First-principles data

Q: What does DFT (r2SCAN) give for Ti₅Ta₃N₉ (P1)?
A: The bulk modulus is 290 GPa.

Task: estimate the DFT (r2SCAN) result for a Be₂GeSiN₄(114) slab (P-4m2).
Answer: surface energy 2.46 J/m2

Q: What does r²SCAN+rVV10 give for Ba₁₀ThTe₂₄ (P422)?
A: The net magnetic moment is 0.00 μB/atom.

Q: What does DFT (r2SCAN) give for Ca₃Pb₂Si₃O₁₁ (P3)?
A: The density is 4.76 g/cm³, the energy above competing phases is 16 meV/atom and the cohesive energy is 5.85 eV/atom.

Task: estimate the r²SCAN+DMFT at 600 K with a fixed double counting result for Fe₃Ni₃B₂ (P2₁).
Answer: resistivity's change with a tenth of the assumed scattering rate 2 %, paramagnet's power factor at 600 K by DMFT 0.2 μW/(cm K²) and electrons' thermal conductivity at 600 K by DMFT 10.9 W/(m K)

Q: What does hybrid DFT (HSE06) give for Ti₂PoO₆ (C2/c)?
A: The calculated least direct gap is 3.31 eV, the calculated band gap with spin-orbit coupling is 2.57 eV, the density is 6.16 g/cm³ and the energy above competing phases is 14 meV/atom.

Q: What does hybrid DFT (HSE06) give for CsRb3Mg2I8 (Pm)?
A: The calculated band gap is 4.58 eV.

Task: estimate the G0W0@r²SCAN result for Lu3HfN4 (Pm-3m) (remark: a lower bound).
Answer: lifetime of holes at 2 eV by G0W0 32.9 fs and inelastic mean free path of holes at 2 eV by G0W0 14.5 nm

Q: What does DFT (r2SCAN) give for BaMoO₃ (P6₃/mmc) (remark: the magnetic order is undecided)?
A: The net magnetic moment is 0.00 μB/atom.

Q: What does DFT (r2SCAN) give for BaMg₃Ag₂ (P6/mmm)?
A: The volume is 25.5 Å³/atom.

Q: What does r²SCAN with the gap of HSE06, with independent particles give for CaCu₂O₄ (I4₁/a)?
A: The film's extinction coefficient k at 365 nm is 1.02 and the film's refractive index n at 365 nm is 3.42.

Task: estimate the DFT (r2SCAN) result for Sc₆ZrN₇ (R-3).
Answer: phonon-limited resistivity at 300 K along the best direction in r2SCAN 12.17 μΩ cm, ratio of the highest to the lowest resistivity by direction in r2SCAN 1.10, phonon-limited resistivity at 77 K by Ziman's formula in r2SCAN 0.33 μΩ cm, rise of the phonon-limited resistivity with temperature at 300 K 0.549 % per K, Drude lifetime of the electrons at 300 K in r2SCAN 24.8 fs and plasma energy in r2SCAN 3.97 eV

Task: estimate the BSE on r²SCAN result for NOF₃ (P-3m1).
Answer: linear dichroism of the F K edge 3.35 Mb and depth of the F K edge's first peak under the conduction band by the Bethe-Salpeter equation 7.1 eV

Task: estimate the DFT (r2SCAN) result for Nb₅VBi (P4/nmm).
Answer: largest atomic moment 0.73 μB, magnetisation 0.00 T, size of the spin polarisation at Fermi level 0.00 % and lead of parallel spins over the best other order -8 meV per magnetic atom

Q: What does hybrid DFT (HSE06) give for Lu₄HfGe₂O₁₂ (C2/m)?
A: The net magnetic moment is 0.00 μB/atom.

Q: What does DFT (r2SCAN) give for CeCmO4 (P4/nmm) (remark: the magnetic order is undecided)?
A: The largest atomic moment is 5.90 μB, the magnetisation is 0.88 T, the size of the spin polarisation at Fermi level is 100 % and the lead of parallel spins over the best other order is 0.0 meV per magnetic atom.

Q: What does DFT (r2SCAN) give for Pd₅CuHg₃ (C2/m)?
A: The formation energy is -0.19 eV/atom.

Q: What does DFT (r2SCAN) give for a ScAu₂Sn(111) slab (Fm-3m)?
A: The work function is 4.83 eV.

Q: What does DFT (r2SCAN) give for the (321) surface of Ru4AlSi3 (Im-3m)?
A: The surface energy is 2.34 J/m2.

Q: What does r²SCAN+DMFT at 600 K with a fixed double counting, paramagnetic, with an assumed rate for phonons give for semi-Heusler MnCuSb (double counting: fixed, bands: r2scan, kelvin: 600)?
A: The resistivity at 600 K by DMFT is 401 μΩ cm and the Seebeck coefficient at 600 K by DMFT is 23 μV/K.

Task: estimate the DFT (r2SCAN) result for Ni₄BeSi (P4/mmm).
Answer: formation energy -0.43 eV/atom

Task: estimate the r²SCAN with independent particles and HSE06's gap, at long wavelengths result for Ba₂ZrPoO₆ (Fm-3m).
Answer: long-wave birefringence by independent particles 0.000 and long-wave refractive index by independent particles 2.18

Q: What does DFT (r2SCAN) give for a Zr₂Al₅Si(010) slab (P2₁/m)?
A: The surface energy is 1.63 J/m2.

Q: What does DFT (r2SCAN) give for a Gd₂Ge₂O₇(111) slab (Fd-3m) (remark: may be polar)?
A: The surface energy is 1.59 J/m2.